formula, case, theory, remark, result
amorphous InGaZnO4 of low density (5.24 g/cm³), "O atom (of a hydroxyl; neighbours Zn at 2.01 Å (which has 4 O), In at 2.26 Å (6 O), In at 2.29 Å (3 O); H at 0.972 Å; 0.97 Å from the defect) at interstitial H (charge -1; as a hydroxyl; nearest metals Zn at 2.4 Å, Ga at 2.6 Å, In at 2.6 Å, In at 2.7 Å and Ga at 2.9 Å)", HSE06 on r2SCAN geometries, "such values missed their lab check; a learned potential made the glass; metals trap two of the electrons, and in HSE06 such forms are almost never as stable as charge +1", ¹⁷O quadrupolar coupling constant C_Q -6.12 MHz; quadrupolar asymmetry 0.44
amorphous In-Ga mixed oxide with a molar In-to-Ga ratio of 1:1, "O atom (bonded to 2 In and 1 Ga; 3.34 Å from the defect) at an O vacancy (charge 0; the missing O was bonded to 1 In and 2 Ga; nearest metals Ga at 1.4 Å, Ga at 1.6 Å, In at 2.6 Å, In at 3.8 Å and In at 3.9 Å)", HSE06 on r2SCAN geometries, such values missed their lab check; a learned potential made the glass, ¹⁷O quadrupolar coupling constant C_Q 3.83 MHz
amorphous 1:1:2 indium-gallium-zinc oxide, "O atom (bonded to 3 Zn; to 4 Zn without the defect; 1.63 Å from the defect) at interstitial H (charge -1; as a hydroxyl; nearest metals Zn at 2.5 Å, Zn at 2.5 Å, Zn at 2.6 Å, Ga at 2.7 Å and In at 2.8 Å)", LAK on r2SCAN geometries, "such values missed their lab check; a learned potential made the glass; metals trap two of the electrons, and in HSE06 such forms are almost never as stable as charge +1; includes a lasting rearrangement of the glass", ¹⁷O quadrupolar coupling constant C_Q -2.68 MHz
amorphous 4:2:3 indium-gallium-zinc oxide, "O atom (bonded to 2 In, 1 Ga and 1 Zn at 1.82 to 2.25 Å), quenched structure 2, no defects", LAK on r2SCAN geometries, such values missed their lab check; a learned potential made the glass, ¹⁷O quadrupolar coupling constant C_Q -2.44 MHz